First-principles data

We ran the study of a defect in HSE06 (with r2SCAN+rVV10's lattice and size correction) on the Ga_Mg defect in magnesium zinc telluride (MgZn2Te3) (Cc) and found that its HSE06 donor charge transition level below the conduction band minimum is 0.67 eV, its EA − E_VBM of the defect (HSE06) is 1.92 eV and its HSE06 depth of the defect's deepest level from the nearer band edge is 0.67 eV.

We ran DFT-r2SCAN on CaRh2Ge2 (I4/mmm) and found that its total magnetic moment per atom is 0.00 Bohr magnetons per atom.

When the P_Se defect in Ag2SiSe3 (Cmc21) is calculated with r2SCAN+rVV10, against HSE06's band edges, the acceptor CTL w.r.t. VBM is 0.19 eV, the depth of the defect's deepest level from the nearer band edge is 0.19 eV, the defect emission peak energy is 1.18 eV and the classical capture barrier height in the configuration coordinate diagram is 3.07 eV.

We ran r2SCAN, against HSE06's band edges on hafnium-site vanadium in hafnium titanium oxide (Hf7TiO16) (P-1) and found that its donor depth below Ec is 2.58 eV, its acceptor CTL w.r.t. VBM is 2.49 eV and its depth of the defect's deepest level from the nearer band edge is 2.08 eV.